Simulation summary

With HSE06 on r2SCAN+rVV10 geometries, we obtain for cation-codoped polar orthorhombic ZrO2 containing In (3.12% of cation sites) and Nb (3.12% of cation sites) (stress-free, one quasi-random Zr30InNbO64 cell) (remark: not checked against measurements) a calculated band gap (counting any defect levels) of 4.66 eV. Calculations on interstitial Li in Ti5Si3 in P63/mcm with optB86b-vdW on r2SCAN geometries (remark: not checked against measurements) yield a solution energy (against bulk Li) of 1.84 eV. With HSE06 on r2SCAN geometries, we obtain for a Zn atom (bonded to 5 O; to 4 O without the defect; 3.62 Å from the defect) at an O vacancy holding one H (charge +1; as H on metal; the missing O was bonded to 4 Zn; nearest metals Zn at 2.0 Å, Zn at 2.1 Å, Zn at 2.2 Å, Zn at 2.6 Å and Zn at 3.6 Å) in indium zinc oxide (amorphous, 1 In per 5 Zn) (remark: such values missed their lab check; a learned potential made the glass; includes a lasting rearrangement of the glass) a quadrupole coupling C_Q of ⁶⁷Zn of -14.9 MHz. Calculations on a Ga atom (bonded to 4 O; 2.98 Å from the defect) at an O vacancy (charge +2; the missing O was bonded to 1 In, 1 Ga and 1 Zn; nearest metals Zn at 2.1 Å, In at 2.5 Å, Ga at 3.0 Å, Ga at 3.1 Å and Ga at 3.5 Å) in amorphous InGaZnO4 generated with a cooling rate of 270 K/ps with LAK on r2SCAN geometries (remark: such values missed their lab check; a learned potential made the glass) yield a quadrupole coupling C_Q of ⁷¹Ga of 15.3 MHz. Calculations on interstitial oxygen (O(i)) diffusion in tetragonal TiAl (titanium aluminide) in P4/mmm, No. 123 (in the fastest direction, nearly isotropic, under 1 bar of O2, as if the solution stayed dilute and no compound formed) with RPBE + harmonic transition-state theory on rescaled r2SCAN geometries and vibrations (remark: not checked against measurements; run without spin, though r2SCAN would give the crystal moments; a lower path may have been missed; reaching this path from the most stable site may cost more; beyond the dilute limit, so only a formal value) yield a log10 of the permeability in atoms/(m s) (100 °C) of 42.8, a log10 of the permeability in atoms/(m s) (400 °C) of 31.8 and a log10 of the permeability in atoms/(m s) (800 °C) of 26.9. Calculations on Y on B's site in zinc-blende BP in F-43m (neutral, Y relaxed off the site, 1e20 defects/cm³) with HSE06 (partly with r2SCAN force constants) + T-matrix and Boltzmann transport (remark: the same calculation in r2SCAN missed its lab check; may not be converged in the phonon mesh; from a small supercell, whose images affect the defect strongly) yield a lattice thermal conductivity at 300 K (with only the defect's mass change) of 168 W/(m K) and a lattice thermal conductivity at 300 K (with only the defect's force-constant change) of 160 W/(m K). With PBEsol, we obtain for Y on W's site in W in Im-3m (remark: this method missed its lab check) a change in formation energy at a hydrostatic volume change of -1.5% of 186 meV, a change in formation energy at a hydrostatic volume change of +1.5% of -191 meV, a change in formation energy at -2% biaxial strain in the (110) plane of 270 meV, a change in formation energy at +2% biaxial strain in the (110) plane of -320 meV, a change in formation energy at -1% strain under uniaxial stress along [100] of 53 meV and a change in formation energy at +1% strain under uniaxial stress along [100] of -59 meV. With r2SCAN ΔSCF on r2SCAN+rVV10 geometries, we obtain for a C atom (in C2F3O2; bonded to 3 F and C) of the adsorbed product of the step OH* + CF3COOH → O2CCF3* + H2O on hydroxylated α-Al2O3(0001), with 15.3 bridging OH per nm² (coverage 0.73 per nm²) (remark: its lab check passed, but had no case like this; the product may have lower forms) a core-level C 1s binding energy (from the vacuum level of the adsorbate-free surface, calibrated to one measured line) of 296.84 eV. Calculations on Si in place of Hf in the a-HfO2 stack between TaN(001) electrodes (2.4 Å from the electrode's outer plane at interface 1, at a site bonded to 1 N + 6 O, 8.0×10¹³ per cm²) with r²SCAN (remark: one site in one model) yield a number of Bader electrons that the electrode gains from the defect of 1.34, a length of the Si atom's shortest bond, to O of 1.66 Å and a Bader charge of the Si atom of 3.27 e. Calculations on an isolated neutral B–Na atom pair (lowest electronic state found, relative to the separate atoms) with scalar-relativistic MP2 (remark: not checked against measurements) yield an interaction energy (0.6 Å apart) of 101.6 eV, an interaction energy (0.7 Å apart) of 60.26 eV, an interaction energy (0.8 Å apart) of 37.52 eV, an interaction energy (0.9 Å apart) of 24.66 eV, an interaction energy (1 Å apart) of 17.04 eV and an interaction energy (1.1 Å apart) of 12.24 eV. Calculations on an isolated neutral N–In atom pair (lowest electronic state found, positive if the In end is positive) with scalar-relativistic r2SCAN yield a dipole moment (0.15 Å apart) of -0.08 D, a dipole moment (0.2 Å apart) of 0.32 D, a dipole moment (0.25 Å apart) of 0.33 D, a dipole moment (0.3 Å apart) of 0.08 D, a dipole moment (0.35 Å apart) of -0.41 D and a dipole moment (0.4 Å apart) of -1.21 D. With r2SCAN with half a core hole, we obtain for an O atom (neighbours Ga at 1.84 Å (which has 4 O), In at 2.12 Å (5 O), In at 2.15 Å (6 O)) in amorphous multicomponent oxide with In, Ga and Zn cations in a mole ratio of 3:1:1 (defect-free, quenched sample 2, 1 eV broadening, energy scale calibrated to ZnO's measured peak) (remark: not checked against measurements; a learned potential made the glass) a peak cross-section of the O K-edge absorption (1st of 4 peaks) of 1.05 Mb, a peak cross-section of the O K-edge absorption (2nd of 4 peaks) of 0.99 Mb, a peak cross-section of the O K-edge absorption (3rd of 4 peaks) of 0.75 Mb and a peak cross-section of the O K-edge absorption (4th of 4 peaks) of 0.51 Mb.